First-principles data

- Ti2Ni2SiGe (Pmn21): GGA-PBE density of electronic states g(E) within roughly 0.4 eV on either side of the Fermi level 0.571 states/eV per atom, ΔE_mix vs. Pnma TiNiGe and Pnma TiNiSi 0.461 meV per atom
- intermetallic MnCoNi6 (P4/mmm), neutral antisite Ni on the Co sublattice, cell size N_atoms = 32: GGA-PBE density of electronic states g(E) within roughly 0.4 eV on either side of the Fermi level 1.217 states/eV per atom, electron spin polarization in an energy window around E_F -48.60 %, total magnetic moment per cell 35.15 Bohr magnetons, maximum local spin moment 3.294 Bohr magnetons
- intermetallic AgCuIn4 (I422), Mg-for-Ag substitution, doped with 25% magnesium: PBE+D3 density of electronic states g(E) within roughly 0.4 eV on either side of the Fermi level 0.382 states/eV per atom
- cesium chromium sulfide Cs2CrS2 (Ibam): rSCAN density of electronic states g(E) within roughly 0.4 eV on either side of the Fermi level 0.369 states/eV per atom, electron spin polarization in an energy window around E_F 99.99 %, maximum local spin moment 3.640 Bohr magnetons